monoclinic HfO₂, Rh interstitial, net spin moment: 1 μB for charge +2, 0 μB for charge +1 | HISS (remark: the host also self-traps holes; such values missed their lab check) | PL band width W(0 K) for hole capture by the +1 state 0.49 eV
β-Si3N4 [P63/m], Re on Si's site, net spin 1 μB at charge 0 and 0 μB at charge -1 | hybrid DFT (HSE06) (remark: such values missed their lab check) | 0 K emission peak width (FWHM) for capture of a CBM electron by the 0 charge state 0.49 eV | PL band width W(0 K) for hole capture by the -1 state 0.49 eV